Q: What does HSE give for an O vacancy with added 2 H near the interface of amorphous HfO2 on amorphous InGa3Zn2O8 (6.3 Å into the amorphous InGa3Zn2O8 from interface 1) (remark: one site in one model; the passivant doesn't stay bonded at the defect; a nearby site is lower; a lower state of another sort isn't counted; not checked against measurements)?
A: The dissociation energy into 2 separate interstitial H atoms 4.9 Å into amorphous InGa3Zn2O8 (positive if bound), Fermi level at the conduction band minimum of amorphous InGa3Zn2O8 is -1.03 eV.

Task: estimate the PBE0-D3(BJ) on r²SCAN+rVV10 geometries result for the reaction Si-C + HCl → Si-Cl + H-C of one molecule with one Si-C bond in Si32C16O48H32 model of organosilicate glass (SiCOH) in which one bridge in four is CH2 (at one 1.87 Å bond picked for a low transition state, with the attacked Si bonded to 2 O and 2 C, and the leaving C to 2 H and 2 Si at angles of 108°, 108° and 120° to the bond) (remark: the same calculation in r2SCAN+rVV10 missed its lab check on reaction energies; the glass is a bond-switching model).
Answer: reaction energy ΔE referenced to the isolated molecule and the bare glass, negative if favorable 0.05 eV

Task: estimate the r²SCAN result for one Sb interstitial in organosilicate glass (SiCOH) with one CH3 per Si (charge +1, mean over cells' lowest sites) (remark: the glass is a bond-switching model).
Answer: atoms-in-molecules (AIM) charge on Sb 1.40 e and total magnetic moment 0 Bohr magnetons

Q: What does harmonic transition-state theory on rev-vdW-DF2 give for CCN* → C2* + N* on Ir(211) (remark: this method missed its lab check on barriers)?
A: The log₁₀ of the forward rate constant k_f (s⁻¹) at 200 °C is -2.6, the log₁₀ of the forward rate constant k_f (s⁻¹) at 300 °C is 0.0, the log₁₀ of the forward rate constant k_f (s⁻¹) at 400 °C is 1.9 and the 300 °C reverse rate constant per site at unit coverages, log10(k/s⁻¹) is -7.0.

Task: estimate the ωB97X-D3(BJ) result for gaseous SiCl(OH)2⁻ (singlet, anion of: chlorodihydroxosilicon).
Answer: Hirshfeld partial charge on silicon -0.02 e, Hirshfeld partial charge on chlorine -0.42 e, minimum q_Hirshfeld among the OH ligands -0.29 e and maximum Hirshfeld group charge q(OH) of an individual hydroxo ligand -0.27 e

Q: What does r²SCAN+rVV10 give for monoclinic (P21/c) HfO2 with Sc on 12.5% of cation sites and F on 6.25% of anion sites (stress-free, one quasi-random Hf28Sc4O60F4 cell) (remark: not checked against measurements)?
A: The B_VRH is 202 GPa and the shear modulus (Voigt–Reuss–Hill average) is 99 GPa.

Task: estimate the r²SCAN result for an In atom (neighbours O at 2.06, 2.13, 2.18, 2.21, 2.22 and 2.33 Å; nearest metal Ga at 3.02 Å; 3.66 Å from the defect) at an O vacancy holding one H (charge 0; as H on metal; the missing O was bonded to 3 In and 1 Ga; nearest metals Ga at 1.9 Å, In at 2.6 Å, In at 2.6 Å, In at 3.2 Å and Ga at 3.2 Å) in reduced-density amorphous InGaZnO4 (ρ = 5.53 g cm⁻³) (remark: a learned potential made the glass; this form is never the stable one in HSE06).
Answer: s contribution to the local spin moment in the PAW sphere 0.001 electrons, p-projected spin density integrated over the atomic PAW sphere 0.001 electrons and local d spin magnetization in the PAW sphere 0.001 electrons

Q: What does RPBE//rev-vdW-DF2 give for the reaction CHNH2* → CHNH* + H* on Ru/Si-terminated CsCl-type RuSi(110)?
A: The activation barrier relative to the adsorbed reactant is 1.20 eV.

Q: What does HSE give for Cr at the Ga position in wurtzite GaN (#186) (charge 0, spin 3/2, about C1 symmetry, nucleus: Ga with 4 N at 1.92 to 1.95 Å, 3.23 Å from the atom with the most spin)?
A: The ⁶⁹Ga quadrupolar coupling constant C_Q is 3.17 MHz, the quadrupole asymmetry parameter is 0.88, the N↑ − N↓ in the atom's Voronoi cell is 0.014 electrons, the atomic s spin population ρ_s (PAW sphere) is 0.004 electrons, the p-projected spin magnetization within the atom's PAW sphere is 0.005 electrons and the d-projected spin magnetization within the atom's PAW sphere is 0.003 electrons.

Task: estimate the transition-state theory on optB88-vdW//r²SCAN+rVV10 result for the reaction O-H* + Ru(chd)(CO)3 → O-Ru(CO)3(chd·H)* (Ru(chd)(CO)3 = tricarbonyl(1,3-cyclohexadiene)ruthenium) on beta-Si3N4 (0001) with 6.0 OH and 6.0 NH groups per nm² (1.50 nm² cell, gas at 10 Pa) (remark: r2SCAN+rVV10 missed its lab check on sticking probabilities; a lower path may exist; the slab has a lower form; with estimated vibrations).
Answer: lg(k/s⁻¹) for the reaction starting from the adsorbed state, 250 °C 2.1

Task: estimate the PW6B95-D3(BJ)//ωB97X-D3(BJ) result for the gas-phase oxygen transfer MoOF4 + CO → MoF4 + CO2 (remark: the same calculation in ωB97M-V missed its lab check on activation energies).
Answer: TS enthalpy relative to isolated reactants (triplet surface, T = 298 K) 292.2 kJ mol⁻¹

Task: estimate the HSE06-D3(BJ)//r²SCAN+rVV10 result for the reaction HfCp2Me2 → Hf(C5H5)2Me* + Me* (HfCp2Me2 = bis(cyclopentadienyl)dimethylhafnium) on a-HfO2 with a surface OH coverage of 6.7 per nm² (1.19 nm² cell) (remark: r2SCAN+rVV10 missed its lab check on barriers; a lower path may exist; one patch of a glass that a learned potential made).
Answer: activation energy from the adsorbed state 1.39 eV and E_TS − E(separated reactants) -0.11 eV

Q: What does r²SCAN give for an Pb atom dissolved interstitially in amorphous Si3N4 (charge 0, mean over cells' lowest sites) (remark: a learned potential made the glass; the guest binds to a flaw of the glass in some cells)?
A: The atoms-in-molecules (AIM) charge on Pb is 1.23 e and the total magnetic moment is 0 Bohr magnetons.

Q: What does HSE give for Zr on Ga's site in beta-Ga2O3 (C2/m) (on the 4i site with 6 O neighbours at a mean 2.00 Å)?
A: The shortest Zr–O bond length, q = +1 is 2.01 Å and the magnitude of the Zr displacement from its lattice site for defect charge +1 is 0.09 Å.

Task: estimate the r²SCAN+rVV10//rev-vdW-DF2 result for CHCHCHCO* → CHCHCHC* + O* on Cu(111) (remark: the same calculation in rev-vdW-DF2 missed its lab check).
Answer: activation barrier relative to the adsorbed reactant 1.47 eV

Task: estimate the ωB97M-V//ωB97X-D3(BJ) result for the gas-phase ion-pair formation e⁻ + SeMe(SMe) → Se(SMe)⁻ + CH3⁺ + e⁻ (remark: not checked against measurements).
Answer: thermochemical threshold at 0 K 10.23 eV

Q: What does PBEsol + dilute-defect thermodynamics with r²SCAN vibrations give for Al on Pt's site paired with interstitial Pt in PtAl (P213) (lowest such form found) (remark: not checked against measurements)?
A: The log₁₀ of the thermal-equilibrium defect concentration per lattice site at 400 °C at exact stoichiometry is -31.1, the log₁₀ of the thermal-equilibrium defect concentration per lattice site at 400 °C for an 0.2 at.% Al excess is -24.9 and the log₁₀ of the thermal-equilibrium defect concentration per lattice site at 400 °C for an 0.2 at.% Pt excess is -35.4.

Task: estimate the r²SCAN+rVV10 result for wurtzite AlN co-doped with Zn (8.33% of cation sites) and Si (8.33% of cation sites) ((0001) film at -3% biaxial strain, one quasi-random Al40Zn4Si4N48 cell).
Answer: V/N_cation 19.85 Å³, c/a axial ratio 1.685, ⟨u⟩ 0.3724 and average in-plane stress (positive = tensile, negative = compressive) -16.0 GPa

Q: What does HSE06-D3(BJ)//r²SCAN+rVV10 with a ωB97M-V cluster correction give for the etch step (*Si)SiHCl2 + HCl(g) → *SiH + SiHCl3(g) (HCl breaking the last Si-Si back bond) on hydrogen-terminated silicon (111) with one Si-H bond per top-layer atom (1.15 nm² cell) (remark: not checked against measurements)?
A: The adsorption energy of the pre-reaction complex (negative if exothermic) is -0.21 eV, the relative energy of the separated products (separated reactants = 0) is -0.53 eV, the ΔE (separated reactants → adsorbed products) is -0.87 eV and the E_des of the gaseous product is 0.34 eV.

Q: What does PBEsol ΔSCF on r²SCAN geometries give for an O atom (bonded to 2 Si at 1.62 to 1.64 Å with an angle of 132°; 3.7 Å into the amorphous SiO2 from the electrode's outer plane) in a stack of Pt(111)/amorphous SiO2/Pt(111) stack (remark: atoms' shifts narrowly missed their lab check; one small model of the interface; the stack has a lower, rebuilt form; the shift's zero is unsure by a few tenths of an eV)?
A: The ΔE_B(O 1s) relative to the a-SiO2 average taken 3–5.5 Å from the metal electrode is -0.42 eV, the initial-state shift of the oxygen 1s binding energy from its average in the amorphous SiO2 at distances of 3 to 5.5 Å from the metal is -0.13 eV and the final-state contribution to the O 1s core-level shift relative to the mean line in amorphous SiO2 3 to 5.5 Å from the metal is -0.29 eV.

Task: estimate the LAK on r²SCAN geometries result for an O atom (bonded to 3 In; to 2 In and 1 Ga without the defect; 2.79 Å from the defect) at an O vacancy holding one H (charge -1; as H on metal; the missing O was bonded to 3 In and 1 Zn; nearest metals In at 1.7 Å, Zn at 2.1 Å, In at 2.5 Å, In at 2.6 Å and In at 3.4 Å) in amorphous indium gallium zinc oxide with an atomic ratio of In:Ga:Zn = 5:1:3 (remark: such values missed their lab check; a learned potential made the glass; it may ionize in a larger cell; metals trap two of the electrons, and in HSE06 such forms are almost never as stable as charge +1).
Answer: NQCC C_Q for ¹⁷O 5.45 MHz

Q: What does HSE06 ΔSCF on r²SCAN+rVV10 geometries give for a surface O atom (bonded to 2 Si, and to Zr of the adsorbate; 1.4 Å below the adsorbate-free surface's top heavy atom) beside reacted Zr(NEtMe)4 (split into C9H24N3Zr (on O and Si) and C3H8N (on Si)) on dried amorphous SiO2, with strained, exposed Si and 1.4 free OH per nm² (coverage 0.69 per nm²) (remark: its lab check passed, but had no case like this; one small patch, and a learned potential made the glass; the surface is metastable, as it has a lower form; other products may be lower)?
A: The E_B(O 1s) (adsorbate-free surface E_vac = 0, calibrated to one experimental line) is 537.79 eV and the O 1s binding energy shift relative to the substrate peak is -0.37 eV.

Task: estimate the r²SCAN+rVV10 result for a freestanding ZrO2 membrane with (112) faces and 8 cation layers, derived from the tetragonal P42/nmc polymorph (indexed on a 3.6 × 3.6 × 5.2 Å cell, with 3 HF taken up on each face per 37 Å² cell) (remark: not checked against measurements; it may have no barrier to the lower form; only metastable).
Answer: average bond length d_avg of F at the surface (cation coordination number 1) 1.98 Å, ⟨q_Bader⟩ for surface F coordinated by 1 cation -0.74 e, mean cation–F bond length for 2-coordinate F at the surface 2.19 Å, Bader partial charge averaged over surface fluorine atoms bridging 2 cations -0.79 e, mean cation–O bond length for 3-coordinate O at the surface 2.08 Å and Bader partial charge averaged over surface oxygen atoms bridging 3 cations -1.31 e

Task: estimate the ωB97M-V/C-PCM//B3LYP-D4 result for the aqueous cleavage of the Si-O bond of Si(OH)2-O in the ring Si(OH)2O(SiH2O) (a cluster model of strained SiO2) by acid hydrolysis with H3O⁺ (3 further explicit waters, etchant at 1 mol/L, associative path) (remark: this method missed its lab check; probably too high, as the hydronium must stay beside the bond).
Answer: effective activation Gibbs energy at 25 °C (maximum rise above the lowest preceding minimum, reactants included) 53.7 kJ mol⁻¹ and log10 of the Eyring rate constant per bond (s⁻¹) at 25 °C and 1 M etchant 3.4